Crystal, Case, Functional, Remark, Result
a-SiO₂ with an OH site density of 4.1 sites/nm², "reaction [C4H9O3P]H* + Hf(MeCp)2Me(OMe) → [C4H9O3P]Hf(MeCp)2(OMe)* + CH4 (Hf(MeCp)2Me(OMe) = methoxo(methyl)bis(methylcyclopentadienyl)hafnium) at a full inhibitor layer of butylphosphonic acid (bound by BuPO3H2 + OH* → PC4H10O3* + H2O; 3.4 per nm²), cell footprint 1.45 nm², gas pressure set to 10 Pa", transition-state theory on HSE06-D3(BJ)//r2SCAN+rVV10, not checked against measurements; a spectator ligand has slipped on or left its metal; one patch of a glass that a learned potential made; the separated products may be too high; the slab has a lower form; with estimated vibrations, log10 of the desorption rate constant of the gaseous product in s⁻¹ at 250 °C 6.2
clean Ge(100)-p(2×2) with buckled dimers, "reaction Si3H8 → Si2H5* + SiH3*, lateral cell area: 1.28 nm²", HSE06-D3(BJ)//r2SCAN+rVV10, not checked against measurements, "reaction energy with the products still adsorbed, referenced to the separated reactants -2.43 eV"
bare Cu(111), "tricarbonyl(trimethylenemethane)ruthenium adsorbed, 0.88 nm² cell", r2SCAN+rVV10, "a lower, reacted state exists", "difference in cell dipole moment, after minus before adsorption (positive if its positive end points outward) 0.49 e Å; adsorption-induced change in work function, ΔW -1.00 eV; zero-point energy correction to the adsorption energy -0.02 eV; harmonic adsorption entropy at 250 °C and 1 bar -200 J/(mol K)"
bare TiN(100), "reaction [C4H9S]* + GaCl3 → Cl* + [C4H9S]GaCl2 at a full inhibitor layer of butanethiol (bound by BuSH → C4H9S* + ½ H2; 5.6 per nm²), less one molecule per cell,, 1.78 nm² cell", r2SCAN+rVV10, not checked against measurements; the reference layer relaxed to a lower form, ΔEr for non-interacting reactants going to non-interacting products 0.01 eV